Calculated properties

## (010)-oriented W3CrB4 surface [Imm2, #44], film thickness 7.7 Å
PBEsol results
surface energy: 4.08 J/m2

## Ga4N2AsSb [P-4m2, #115], Te on the Sb site (TeSb), substitution level 1/4
rev-vdW-DF2 results
remark: doubtful: it includes the strain energy of another functional's geometry
substitution energy: -0.15 eV

## AgAl5 [P-3m1, #164], Si on the Al site (SiAl) (site 1 of 3), substitution level 1/20
r²SCAN+rVV10 results
electronic density of states near the Fermi level (within about 0.4 eV): 0.358 states/eV per atom

## Y3Si4 [Cmcm, #63], Ga on the Si site (GaSi) (next to 3 Si and 6 Y), with 12.5% gallium
HSE12 results
electronic density of states near the Fermi level (within about 0.4 eV): 0.324 states/eV per atom

## rhombohedral Bi [R-3m], Be substituting for Bi, 1 in 32
r²SCAN+SOC results
electronic density of states near the Fermi level (within about 0.4 eV): 0.257 states/eV per atom

## SrAu2In [P6_3/mmc, #194], neutral antisite In on the Au sublattice (InAu), 32-atom supercell
r2SCAN results
avg. 1NN radial relaxation around the defect (+ outward, − inward): 0.026 angstrom
maximum host-atom displacement: 0.377 angstrom

## (11-20)-oriented Ga2Al2BAs5 surface [R3m, #160], film thickness 3.9 Å
HSE06 results
calculated direct gap Eg,dir: 2.413 eV

## Y3CuO6 [P-1, #2]
PBEsol+U results
conduction-band effective mass: 1.91 m_e

## CmPt2 [Fd-3m, #227], neutral Pt on the Cm site (PtCm), 24-atom supercell
HSE06 results
electronic density of states near the Fermi level (within about 0.4 eV): 0.433 states/eV per atom
spin polarization P close to the Fermi level: -1.78 %
net μ_spin per cell: 49.11 μ_B
largest atomic spin magnetic moment: 6.906 μ_B

## Au3In [Pm-3m, #221], neutral In monovacancy (VIn), 32-atom supercell
r2SCAN results
remark: doubtful
electronic density of states near the Fermi level (within about 0.4 eV): 0.298 states/eV per atom

## CsLiTeCl6 [P312]
SevenNet-0 (machine-learned potential) results
volume per atom: 33.9 Å³/atom

## SrMnZrN3, thin film exposing the (110) face, slab thickness of about 9 Å, surface indexed in the ordered cell
HSE06 results
calculated band gap Eg: 0.92 eV